Crystal & Symmetry & Theory & Remark & Formation energy [eV/atom] \\
\hline
CaAu$_4$Bi$_2$ & R-3m & PET-MAD-S 1.6 (machine-learned potential) & - & -0.20 \\
ScPt$_2$Ni & I4/mmm & HSE06 hybrid DFT & doubtful & -0.97 \\